Formula	Symmetry	System	Functional	Remark	Result	observed
lanthana	R-3m, No. 166	-	r2SCAN	-	ΔE<sub>f</sub> -3.65 eV atom⁻¹	La2O3 (α): formation enthalpy = -1793.3 kJ/mol (298 K)
CaLu<sub>5</sub>Sc<sub>5</sub>SiO<sub>18</sub>	Cm, No. 8	-	r2SCAN0	-	calculated smallest direct band-gap energy E<sub>g</sub>,dir 5.95 eV; density 6.42 g/cm3; formation energy with respect to competing phases 113 meV per atom	-
TmNiC<sub>2</sub> (thulium nickel carbide)	Amm2, No. 38	(211) surface, treated as non-magnetic	r2SCAN	-	surface formation energy 1.86 J m⁻²	-
AcTaO4	C2/c	-	r2SCAN	-	high-frequency dielectric constant 4.07; frequency of the softest optical mode at the Brillouin-zone center 82 1/cm; highest Γ-point phonon frequency including LO–TO splitting 817 1/cm	-
ZrNb<sub>2</sub>Cl<sub>6</sub> (zirconium niobium chloride)	P-1, No. 2	-	HSE06	-	calculated smallest direct band-gap energy E<sub>g</sub>,dir 1.49 eV	-
Ac4TeSeS4	P-3m1	-	r2SCAN+rVV10	-	ΔE<sub>f</sub> -2.43 eV atom⁻¹	-
K<sub>3</sub>LaAs<sub>2</sub> (potassium lanthanum arsenide)	Ibam, No. 72	(110) surface	r2SCAN	-	surface formation energy 0.33 J m⁻²	-
Lu6Os6Ga16Si	Fm-3m	-	r2SCAN	-	shear modulus μ 73 GPa; Young's modulus 181 GPa	-
MgNiO2	I4/mmm	-	HSE06	-	net magnetic moment μ 0.00 μB per atom	-
pyrochlore calcium pyroantimonate	-	-	r2SCAN	-	shear modulus μ 105 GPa; Young's modulus 259 GPa	-
CsAgTe	Pmma	-	the study of doping limits (r2SCAN, against HSE06's band edges)	-	E<sub>F</sub> − E<sub>V</sub> at the p-type doping limit 0.26 eV; n-type doping limit below the CBM 0.64 eV; min(n-type doping limit below CBM, p-type doping limit above VBM) 0.26 eV	-
LiAl<sub>2</sub>O<sub>2</sub>N	Pnnm, No. 58	-	r2SCAN+rVV10	-	net magnetic moment μ 0.00 μB per atom	-
YSc<sub>3</sub>Hf<sub>5</sub>Ge<sub>8</sub>Se<sub>24</sub>	Cm, No. 8	-	r2SCAN	-	net magnetic moment μ 0.00 μB per atom	-
magnesium indium selenide	I-4, No. 82	-	r2SCAN+rVV10	-	shear modulus μ 16 GPa; Young's modulus 42 GPa	-
Ti<sub>6</sub>Pt<sub>7</sub>Ge<sub>3</sub>As<sub>4</sub>	R3, No. 146	-	r2SCAN	-	average volume per atom 18.3 A^3/atom	-
CsY<sub>3</sub>Sb<sub>2</sub>Te<sub>2</sub>	R-3m, No. 166	-	r2SCAN+rVV10	-	area-weighted mean surface energy from the Wulff construction 0.51 J m⁻²; flatness of the Wulff construction 1.27; elongation of the Wulff shape 1; equilibrium morphology sphericity 0.84; 5 nm particle formation energy -1.375 eV atom⁻¹	-
Nb2GeB3	Cmcm	-	r2SCAN	-	shear modulus μ 172 GPa; Young's modulus 411 GPa	-
Al2ZrO5	Cmcm	-	HSE06	-	calculated smallest direct band-gap energy E<sub>g</sub>,dir 6.63 eV	-
GdLuFe<sub>15</sub>Si<sub>15</sub>O<sub>48</sub>	P1, No. 1	-	r2SCAN+U	the magnetic order is undecided	maximum local magnetic moment 6.85 μB; μ<sub>0M</sub> 0.37 T; energetic preference for ferromagnetism over the lowest-lying alternative ordering -3 meV per magnetic atom	-
Fe-Co compound Fe<sub>2</sub>Co	P-3m1, No. 164	(01-11) surface	r2SCAN	-	work function Φ 4.13 eV	-
MgCu<sub>2</sub>Si<sub>2</sub> (magnesium copper silicide)	I4/mmm, No. 139	(213) surface	PBEsol	-	work function Φ 4.39 eV	-
zinc-blende Ge<sub>0.5</sub>Si<sub>0.5</sub>	F-43m, No. 216	-	r2SCAN+rVV10	-	ΔE<sub>f</sub> 0.01 eV atom⁻¹	-
ReRuAlSi2	I4mm	-	r2SCAN	-	mean linear thermal expansion coefficient at 300 K within the full quasi-harmonic approximation (r2SCAN) 6.9 ×10⁻⁶ K⁻¹; r²SCAN fraction of the positive part of CTE(300 K) compensated by modes with γ<sub>i</sub> < 0 0.00 %; minimum eigenvalue of the thermal expansion tensor at T = 300 K calculated with r2SCAN 6.7 ×10⁻⁶ K⁻¹; maximum directional CTE α<sub>max</sub> (r2SCAN, 300 K) 6.7 ×10⁻⁶ K⁻¹	-
Al<sub>2</sub>Ti<sub>7</sub>O<sub>15</sub> (aluminum titanium oxide)	C2/m, No. 12	-	r2SCAN	-	bulk elastic modulus 215 GPa	-